Calculated properties

We ran HSE03 on a neutral Pt vacancy (11-fold site) in Pt5SnP in P4/mmm (28-atom cell) and found that its density of states within about 0.4 eV of the Fermi level is 0.301 states/eV per atom. We ran DFT-LDA on a Sb-on-Si substitution (site 2 of 4) in TiNi3Si8 in C2/m (1/24 substitution) and found that its density of states within about 0.4 eV of the Fermi level is 0.423 states/eV per atom. We ran WC on a neutral Al vacancy (8-fold site) in RuCu2Al3 in P4/mmm (supercell of 24 atoms) (remark: doubtful) and found that its density of states within about 0.4 eV of the Fermi level is 0.289 states/eV per atom. When MoCo3Si2Ge2 in P1 is calculated with rMS-RPBEl, the density of states within about 0.4 eV of the Fermi level is 0.741 states/eV per atom.